Computed values

At the LDA level, Mg3O5Zn2 (C2/m, #12) shows a lattice parameter a of 9.828 Å, a unit cell dimension b of 2.964 Å, a c lattice constant of 7.243 Å, a density ρ of 5.131 g/cm^3, a mean nearest-neighbour (NN) spacing of 2.083 Å and an angle β between the conventional lattice vectors a and c of 119.5 °.